DFT results

In5Ga3Te8 (C2), biaxial ε∥ = +0.8%, (100) plane by PET-OMAD-S (machine-learned potential) => strain energy per atom 0.688 meV per atom, average in-plane stress (tensile positive) 0.446 GPa
Li2TaNbO6 (R-3), +2% uniaxial deformation along [1-100], cell otherwise fixed by DFT-PBEsol => strain energy per atom 3.149 meV per atom, axial stress under uniaxial loading (tensile positive) 5.200 GPa
MnFeNi2 (Pmmm), under +2.25% shear between [001] and [010] by SevenNet-l3i5 (machine-learned potential) => strain energy per atom 2.153 meV per atom, shearing stress 2.724 GPa
In5P4As (Imm2), +3% [010] uniaxial strain by PBE+D4 => strain energy per atom 5.835 meV per atom, axial stress under uniaxial loading (tensile positive) 2.299 GPa
MgZnSe2 (R-3m), +1% uniaxial strain along [0001] by PET-OMat-S (machine-learned potential) => strain energy per atom 0.542 meV per atom, axial stress under uniaxial loading (tensile positive) 0.862 GPa
Sc3AlN4 (Cmmm), +2% uniaxial deformation along [001], cell otherwise fixed by DFT-PBEsol => strain energy per atom 5.723 meV per atom, axial stress under uniaxial loading (tensile positive) 8.555 GPa
CuGaSeTe (Cc), biaxial ε∥ = +1%, (100) plane by DFT-PBE => strain energy per atom 1.639 meV per atom, average in-plane stress (tensile positive) 1.059 GPa
Hg3ZnCdSeTe4 (Cm), (010) plane strained biaxially by +2.4%, remaining dimensions unchanged by Stillinger-Weber (force field) => strain energy per atom 11.55 meV per atom, average in-plane stress (tensile positive) 2.368 GPa
Li4Ti2SiGeO10 (P-4m2), +2.4% biaxial strain in the (001) plane by PET-MAD-S 1.6 (machine-learned potential) => strain energy per atom 6.922 meV per atom, average in-plane stress (tensile positive) 4.362 GPa
FePt2Ni (P4/mmm), -2.4% [001] uniaxial strain by MACE-MPA-0 (machine-learned potential) => strain energy per atom 2.662 meV per atom, axial stress under uniaxial loading (tensile positive) -2.460 GPa
MgSnAs2 (R3m), -1.5% [0001] uniaxial strain by DFT-PBEsol => strain energy per atom 1.064 meV per atom, axial stress under uniaxial loading (tensile positive) -0.819 GPa
InGa5N6 (R3), biaxial ε∥ = -0.8%, (11-20) plane by PET-OMat-S (machine-learned potential) => strain energy per atom 1.603 meV per atom, average in-plane stress (tensile positive) -2.639 GPa